At the MACE-MPA-0 (machine-learned potential) level, CuAl2-type iron digermanide (shear strain of +3% between the [110] and [001] directions) shows an E(ε) − E(0) of 1.494 meV per atom and a shear stress of 1.086 GPa.
At the DFT (PBEsol) level, indium monoantimonide (Cmcm) (shear strain of +4.5% between the [010] and [100] directions) (remark: doubtful) shows an E(ε) − E(0) of 5.009 meV per atom.
At the PET-OMat-S (machine-learned potential) level, LaPtGa2 (Cmmm) (-4.5% biaxial strain in the (010) plane) shows an E(ε) − E(0) of 39.09 meV per atom and a ⟨σ_∥⟩ (tension positive) of -5.330 GPa.
According to SevenNet-l3i5 (machine-learned potential), YScCu2O4 (P-3m1) (-2.4% biaxial strain in the (0001) plane) has an E(ε) − E(0) of 8.845 meV per atom and a ⟨σ_∥⟩ (tension positive) of -4.239 GPa.
According to r2SCAN+D3(BJ), TaWS₂Te₂ (P3m1) (biaxial ε_∥ = -1.2%, (0001) plane) has an E(ε) − E(0) of 2.832 meV per atom and a ⟨σ_∥⟩ (tension positive) of -1.912 GPa.
At the SG4 level, AgSbSe (Pnma) (uniaxial strain ε = +1.6% along [001]) shows an E(ε) − E(0) of 0.520 meV per atom and a uniaxial tensile stress (negative in compression) of 0.377 GPa.
At the CHGNet 0.3.0 (machine-learned potential) level, ordered PtSe₀.₁₂₅S₀.₈₇₅ (P1) (uniaxial strain ε = -0.8% along [010]) shows an E(ε) − E(0) of 0.166 meV per atom and a uniaxial tensile stress (negative in compression) of -0.348 GPa.
At the PET-MAD-S 1.6 (machine-learned potential) level, ZrTi₆Sn₄ (R3̄m) ((0001) plane strained biaxially by +2%, remaining dimensions unchanged) shows an E(ε) − E(0) of 11.66 meV per atom and a ⟨σ_∥⟩ (tension positive) of 4.617 GPa.